{"formula": "TiBCl", "sg": "P-3m1, trigonal", "xc": "r²SCAN+rVV10", "computed band gap [eV]": 0.0}
{"formula": "NaCuTe", "sg": "P4/nmm", "xc": "DD-r²SCANH with spin-orbit coupling", "computed band gap [eV]": 1.9}
{"formula": "CaZnSn", "sg": "P63mc, hexagonal", "xc": "r²SCAN+rVV10", "computed band gap [eV]": 0.0}
{"formula": "BiNbO4", "sg": "I41/amd, tetragonal", "xc": "r²SCAN", "computed band gap [eV]": 3.2, "measured": "BiNbO4 (phase not stated): band gap = 3.5 eV"}
{"formula": "LiGa2SbSe2", "sg": "I-4m2", "xc": "HSE06", "computed band gap [eV]": 0.9}
{"formula": "SrGe2S5", "sg": "Fd-3m, cubic", "xc": "DD-r²SCANH with spin-orbit coupling", "computed band gap [eV]": 3.9}
{"formula": "FePS", "sg": "P21/c, monoclinic", "xc": "HSE06", "computed band gap [eV]": 2.1, "measured": "band gap = 0.25 eV (arsenopyrite type, ceramic, thermal gap, from data above 500 K, resistivity versus temperature)"}
{"formula": "cotunnite-type CaF2", "xc": "HSE06", "computed band gap [eV]": 10.0, "measured": "CaF2 (Fm-3m): band gap = 12.6 eV"}
{"formula": "Sb2OS2", "sg": "P4/nmm", "xc": "HSE06", "computed band gap [eV]": 0.5}
{"formula": "K3AgCl4", "sg": "Pmm2, orthorhombic", "xc": "r²SCAN", "computed band gap [eV]": 3.4}
{"formula": "LiScS2", "sg": "R-3m, rhombohedral", "xc": "an optimally tuned hybrid", "computed band gap [eV]": 3.0}
{"formula": "SBrCl3", "sg": "Pc, monoclinic", "xc": "r²SCAN+rVV10", "computed band gap [eV]": 2.4}